Calculated properties

We ran optB88-vdW//r2SCAN+rVV10 on the reaction O-H* + Ru(tmm)(CO)3 → O-Ru(CO)3(tmm·H)* (Ru(tmm)(CO)3 = tricarbonyl(trimethylenemethane)ruthenium) at a full inhibitor layer of (dimethylamino)trimethylsilane (bound by SiMe3(NMe2) + H* → SiC3H9* + C2H7N; 2.3 per nm²), less one molecule per cell, on hydroxylated rutile SnO2(110) (4.7 terminal and 4.7 bridging OH per nm²) (A = 1.29 nm² per cell) (remark: not checked against measurements; sensitive to the slab's thickness) and found that its TS energy relative to separated reactants is 0.47 eV, its activation energy from the adsorbed state is 1.35 eV, its shift of the transition-state energy by the inhibitor, inhibited less uninhibited surface, each at its best site is -0.05 eV and its final-state energy with products adsorbed, relative to reactants at infinite separation is -0.80 eV.

We ran optB88-vdW//r2SCAN+rVV10 on the reaction [C2H3O2]* + WF6 → F* + [C2H3O2]WF5* at a full inhibitor layer of acetic acid (bound by AcOH → C2H3O2* + ½ H2; 7.4 per nm²), less one molecule per cell, on clean (110) surface of tungsten (A = 1.48 nm² per cell) (remark: not checked against measurements; a higher saddle may lie on the way; an unconfirmed saddle) and found that its TS energy relative to separated reactants is 1.77 eV.